Q: What does PBEsol give for Ta<sub>4</sub>Os (I4/m, #87)?
A: The stiffness matrix element C33 is 371.0 GPa, the stiffness matrix element C44 is 103.6 GPa, the ν (Hill average) is 0.331, the longitudinal sound speed in the polycrystalline material is 4.535 km s⁻¹, the polycrystalline transverse sound velocity is 2.282 km s⁻¹ and the elastic Debye temperature θ<sub>D</sub> is 297.6 K.

Task: estimate the LDA result for K<sub>3</sub>NbO<sub>4</sub> (I-42m, #121).
Answer: electron effective mass 0.65 m₀

Task: estimate the r2SCAN result for MnPtSi<sub>2</sub> (P2<sub>1</sub>, #4).
Answer: magnetization M 0.34 Bohr magnetons per atom

Q: What does PBEsol give for Mg<sub>3</sub>SnSi<sub>2</sub>O<sub>8</sub> (C2/m, #12)?
A: The calculated bandgap is 2.29 eV.

Q: What does SevenNet-0+D3(BJ) (machine-learned potential) give for CuGaCl<sub>4</sub> (P-1, #2)?
A: The softest optical mode frequency at q = 0 (negative if unstable) is 34.64 cm^-1.

Q: What does PBEsol give for NpPd<sub>2</sub>Si<sub>2</sub> (I4/mmm, #139) (remark: not the ground state)?
A: The density of states N(E) averaged over approximately E<sub>F</sub> ± 0.2 eV is 1.829 states/eV per atom, the DOS spin polarization near E<sub>F</sub> is 61.58 % and the highest spin magnetic moment among all atomic sites is 3.411 μB.

Task: estimate the PBEsol result for Y<sub>5</sub>AgSe<sub>8</sub> (I-4, #82) (remark: doubtful).
Answer: harmonic average of the effective mass of holes over crystal directions 1.840 m₀

Task: estimate the PET-OMat-S (machine-learned potential) result for MgAg2GeSe4 (I-42m).
Answer: V/N 26.7 Å³ per atom